{"compound": "V_O near the a-HfO2/a-InGaZnO4 interface", "system": "0.0 Å into the amorphous HfO2 from interface 1, total charge +1, reaction: H in the O vacancy → the vacancy + H on a nearby anion", "method": "DFT-r2SCAN", "remark": "one path at one site in one model; an end point may not be fully relaxed; may include a change elsewhere in the stack; more than one step, with one saddle converged; the path dips below its start; only H's modes are counted; not checked against measurements", "zero-point vibrational energy (ZPVE) correction to the forward barrier height, with H [eV]": -0.056, "ΔZPE of the forward barrier for D [eV]": -0.039, "zero-point shift of the backward barrier, protium [eV]": -0.185, "ZPVE correction to the reverse reaction barrier with D [eV]": -0.131, "zero-point energy contribution to ΔE of reaction, with hydrogen [eV]": 0.129, "difference in zero-point energy between products and reactants, with deuterium [eV]": 0.092}
{"compound": "V_O near the a-Al2O3/a-InGaZn4O7 interface", "system": "1.4 Å into the amorphous InGaZn4O7 from interface 2, total charge 0, reaction: the O vacancy + H2 → 2 H on its cations", "method": "DFT-r2SCAN", "remark": "one path at one site in one model; the reactants have a lower arrangement; only H's modes are counted; not checked against measurements", "zero-point vibrational energy (ZPVE) correction to the forward barrier height, with H [eV]": -0.105, "ΔZPE of the forward barrier for D [eV]": -0.075, "zero-point shift of the backward barrier, protium [eV]": -0.039, "ZPVE correction to the reverse reaction barrier with D [eV]": -0.027, "zero-point energy contribution to ΔE of reaction, with hydrogen [eV]": -0.067, "difference in zero-point energy between products and reactants, with deuterium [eV]": -0.047}